Task: estimate the DFT-r2SCAN result for a Ga atom (neighbours O at 1.79, 1.85 and 1.90 Å; nearest metal Ga at 3.00 Å; 1.89 Å from the defect) with the most spin in its sphere at an O vacancy (charge +1; the missing O was bonded to 1 In, 1 Ga and 2 Zn; nearest metals Ga at 1.9 Å, Zn at 2.2 Å, Zn at 2.3 Å, In at 2.4 Å and Zn at 3.3 Å) in glassy InGaZnO4 (remark: not checked against measurements; a learned potential made the glass; it may ionize in a larger cell; this method's Ga and In couplings were 30 to 70% too small in two measured radicals; the isotropic part lacks core polarization; this form is never the stable one in HSE06).
Answer: ⁶⁹Ga isotropic hyperfine coupling constant 1579 MHz, principal value of A(⁶⁹Ga) with the smallest magnitude 1515 MHz, intermediate-magnitude principal component of the gallium-69 hyperfine interaction 1517 MHz and ⁶⁹Ga hyperfine principal value (largest in magnitude) 1706 MHz

Task: estimate the DFT-r2SCAN result for a Ga atom (neighbours O at 1.83, 1.85, 1.86 and 1.88 Å; nearest metal Ga at 2.94 Å; 3.86 Å from the defect) at an O vacancy holding two H (charge +1; as one H on metal and a hydroxyl; the missing O was bonded to 3 Ga; nearest metals Ga at 1.9 Å, Ga at 1.9 Å, Ga at 2.5 Å, Ga at 3.3 Å and Ga at 3.5 Å) in amorphous Ga2O3 (remark: not checked against measurements; a learned potential made the glass; this method's Ga and In couplings were 30 to 70% too small in two measured radicals; the isotropic part lacks core polarization; this form is never the stable one in HSE06).
Answer: ⁶⁹Ga isotropic hyperfine coupling constant 113 MHz, principal value of A(⁶⁹Ga) with the smallest magnitude 109 MHz, intermediate-magnitude principal component of the gallium-69 hyperfine interaction 110 MHz and ⁶⁹Ga hyperfine principal value (largest in magnitude) 120 MHz

Q: What does HSE06 on r2SCAN geometries give for a Ga atom (neighbours O at 1.81, 1.84, 1.87 and 1.91 Å; nearest metal Zn at 2.77 Å; 4.71 Å from the defect) at an O vacancy (charge +1; the missing O was bonded to 2 Ga and 1 Zn; nearest metals Zn at 1.9 Å, Ga at 2.1 Å, Ga at 2.3 Å, Ga at 3.5 Å and Zn at 3.8 Å) in amorphous Ga-Zn oxide (Ga:Zn = 2:1) (remark: not checked against measurements; a learned potential made the glass; this method's Ga and In couplings were 30 to 70% too small in two measured radicals; the isotropic part lacks core polarization; this form is never the stable one in HSE06)?
A: The ⁶⁹Ga isotropic hyperfine coupling constant is 31.8 MHz, the principal value of A(⁶⁹Ga) with the smallest magnitude is 29.7 MHz, the intermediate-magnitude principal component of the gallium-69 hyperfine interaction is 30.1 MHz and the ⁶⁹Ga hyperfine principal value (largest in magnitude) is 35.6 MHz.

Q: What does HSE06 on r2SCAN geometries give for a Ga atom (neighbours O at 1.85, 1.87, 1.99 and 2.30 Å; nearest metal Ga at 2.61 Å; 4.3 Å from the defect) at an O vacancy holding one H (charge 0; as H on metal; the missing O was bonded to 1 Ga and 3 Zn; nearest metals Zn at 1.5 Å, Ga at 2.1 Å, Zn at 2.6 Å, Zn at 3.1 Å and Ga at 3.2 Å) in amorphous oxide with a metal composition of In:Ga:Zn = 1:3:6 (remark: not checked against measurements; a learned potential made the glass; this method's Ga and In couplings were 30 to 70% too small in two measured radicals; the isotropic part lacks core polarization; this form is never the stable one in HSE06)?
A: The ⁶⁹Ga isotropic hyperfine coupling constant is 1320 MHz, the principal value of A(⁶⁹Ga) with the smallest magnitude is 1265 MHz, the intermediate-magnitude principal component of the gallium-69 hyperfine interaction is 1267 MHz and the ⁶⁹Ga hyperfine principal value (largest in magnitude) is 1427 MHz.

Task: estimate the LAK on r2SCAN geometries result for a Ga atom (neighbours O at 1.79, 1.82, 1.89 and 1.90 Å; nearest metal Ga at 2.89 Å; 4.72 Å from the defect) at an O vacancy (charge +1; the missing O was bonded to 3 Ga; nearest metals Ga at 1.6 Å, Ga at 2.7 Å, Ga at 2.8 Å, Ga at 3.1 Å and Ga at 3.4 Å) in non-crystalline Ga-Zn oxide of metal composition Ga:Zn = 5:1 (remark: not checked against measurements; a learned potential made the glass; the isotropic part lacks core polarization; this form is never the stable one in HSE06).
Answer: ⁶⁹Ga isotropic hyperfine coupling constant 21.9 MHz, principal value of A(⁶⁹Ga) with the smallest magnitude 21.0 MHz, intermediate-magnitude principal component of the gallium-69 hyperfine interaction 21.2 MHz and ⁶⁹Ga hyperfine principal value (largest in magnitude) 23.5 MHz

Task: estimate the LAK on r2SCAN geometries result for a Ga atom (neighbours O at 1.82, 1.83, 1.88 and 2.01 Å; nearest metal In at 2.85 Å; 3.61 Å from the defect) at an O vacancy holding one H (charge 0; as H on metal; the missing O was bonded to 3 Ga; nearest metals Ga at 1.7 Å, Ga at 1.9 Å, Ga at 2.2 Å, In at 3.1 Å and Ga at 3.4 Å) in amorphous In-Ga oxide (In:Ga = 1:5) (remark: not checked against measurements; a learned potential made the glass; the isotropic part lacks core polarization; this form is never the stable one in HSE06).
Answer: ⁶⁹Ga isotropic hyperfine coupling constant 156 MHz, principal value of A(⁶⁹Ga) with the smallest magnitude 145 MHz, intermediate-magnitude principal component of the gallium-69 hyperfine interaction 147 MHz and ⁶⁹Ga hyperfine principal value (largest in magnitude) 175 MHz

Task: estimate the LAK on r2SCAN geometries result for a Ga atom (neighbours O at 1.80, 1.90, 1.96 and 2.24 Å; nearest metal Ga at 2.68 Å; 1.64 Å from the defect) with the most spin in its sphere at an O vacancy (charge +1; the missing O was bonded to 3 Ga; nearest metals Ga at 1.6 Å, Ga at 1.9 Å, Ga at 2.2 Å, In at 3.2 Å and Ga at 3.7 Å) in non-crystalline In-Ga oxide of metal composition In:Ga = 1:2 (remark: not checked against measurements; a learned potential made the glass; the isotropic part lacks core polarization; this form is never the stable one in HSE06).
Answer: ⁶⁹Ga isotropic hyperfine coupling constant 1508 MHz, principal value of A(⁶⁹Ga) with the smallest magnitude 1445 MHz, intermediate-magnitude principal component of the gallium-69 hyperfine interaction 1447 MHz and ⁶⁹Ga hyperfine principal value (largest in magnitude) 1631 MHz

Task: estimate the LAK on r2SCAN geometries result for a Ga atom (neighbours O at 1.84, 1.88, 1.88 and 1.90 Å; nearest metal Ga at 3.07 Å; 4.72 Å from the defect) at an O vacancy (charge +1; the missing O was bonded to 3 Ga; nearest metals Ga at 1.8 Å, Ga at 2.5 Å, Ga at 2.7 Å, In at 3.0 Å and Ga at 3.3 Å) in amorphous In-Ga oxide (In:Ga = 1:1) (remark: not checked against measurements; a learned potential made the glass; it may ionize in a larger cell; the isotropic part lacks core polarization; this form is never the stable one in HSE06).
Answer: ⁶⁹Ga isotropic hyperfine coupling constant 149 MHz, principal value of A(⁶⁹Ga) with the smallest magnitude 146 MHz, intermediate-magnitude principal component of the gallium-69 hyperfine interaction 146 MHz and ⁶⁹Ga hyperfine principal value (largest in magnitude) 157 MHz

Q: What does HSE06 on r2SCAN geometries give for a Ga atom (neighbours O at 1.84, 1.84 and 1.88 Å; nearest metal Zn at 2.80 Å; 4.36 Å from the defect) with the most spin in its sphere at an O vacancy holding one H (charge 0; as H on metal; the missing O was bonded to 1 Ga and 3 Zn; nearest metals Zn at 1.7 Å, Zn at 2.0 Å, Ga at 2.2 Å, Zn at 2.3 Å and Ga at 3.3 Å) in non-crystalline Ga-Zn oxide of metal composition Ga:Zn = 1:1 (remark: not checked against measurements; a learned potential made the glass; this method's Ga and In couplings were 30 to 70% too small in two measured radicals; the isotropic part lacks core polarization; this form is never the stable one in HSE06)?
A: The ⁶⁹Ga isotropic hyperfine coupling constant is 2104 MHz, the principal value of A(⁶⁹Ga) with the smallest magnitude is 2024 MHz, the intermediate-magnitude principal component of the gallium-69 hyperfine interaction is 2026 MHz and the ⁶⁹Ga hyperfine principal value (largest in magnitude) is 2262 MHz.

Q: What does HSE06 on r2SCAN geometries give for a Ga atom (neighbours O at 1.82, 1.83, 1.87 and 1.88 Å; nearest metal Ga at 2.91 Å; 4.63 Å from the defect) at an O vacancy (charge +1; the missing O was bonded to 3 Ga; nearest metals Ga at 1.9 Å, Ga at 1.9 Å, Ga at 2.1 Å, Ga at 3.5 Å and Ga at 3.6 Å) in amorphous oxide with a metal composition of In:Ga:Zn = 1:3:2 (remark: not checked against measurements; a learned potential made the glass; this method's Ga and In couplings were 30 to 70% too small in two measured radicals; the isotropic part lacks core polarization; this form is never the stable one in HSE06)?
A: The ⁶⁹Ga isotropic hyperfine coupling constant is 56.3 MHz, the principal value of A(⁶⁹Ga) with the smallest magnitude is 54.3 MHz, the intermediate-magnitude principal component of the gallium-69 hyperfine interaction is 54.5 MHz and the ⁶⁹Ga hyperfine principal value (largest in magnitude) is 60.0 MHz.

Q: What does LAK on r2SCAN geometries give for a Ga atom (neighbours O at 1.81, 1.83 and 1.88 Å; nearest metal Zn at 2.88 Å; 1.75 Å from the defect) with the most spin in its sphere at an O vacancy holding one H (charge 0; as H on metal; the missing O was bonded to 1 In, 1 Ga and 1 Zn; nearest metals Ga at 1.7 Å, In at 1.8 Å, Zn at 2.1 Å, Ga at 3.5 Å and Zn at 3.6 Å) in amorphous oxide with a metal composition of In:Ga:Zn = 1:4:1 (remark: not checked against measurements; a learned potential made the glass; it may ionize in a larger cell; the isotropic part lacks core polarization; this form is never the stable one in HSE06)?
A: The ⁶⁹Ga isotropic hyperfine coupling constant is 1219 MHz, the principal value of A(⁶⁹Ga) with the smallest magnitude is 1162 MHz, the intermediate-magnitude principal component of the gallium-69 hyperfine interaction is 1164 MHz and the ⁶⁹Ga hyperfine principal value (largest in magnitude) is 1331 MHz.

Q: What does HSE06 on r2SCAN geometries give for a Ga atom (neighbours O at 1.81, 1.84 and 1.91 Å; nearest metal Ga at 3.04 Å; 1.77 Å from the defect) with the most spin in its sphere at an O vacancy (charge +1; the missing O was bonded to 1 In and 2 Ga; nearest metals Ga at 1.8 Å, Ga at 2.0 Å, In at 2.3 Å, Ga at 3.4 Å and Zn at 3.6 Å) in amorphous oxide with a metal composition of In:Ga:Zn = 2:3:1 (remark: not checked against measurements; a learned potential made the glass; this method's Ga and In couplings were 30 to 70% too small in two measured radicals; the isotropic part lacks core polarization; this form is never the stable one in HSE06)?
A: The ⁶⁹Ga isotropic hyperfine coupling constant is 1968 MHz, the principal value of A(⁶⁹Ga) with the smallest magnitude is 1901 MHz, the intermediate-magnitude principal component of the gallium-69 hyperfine interaction is 1904 MHz and the ⁶⁹Ga hyperfine principal value (largest in magnitude) is 2100 MHz.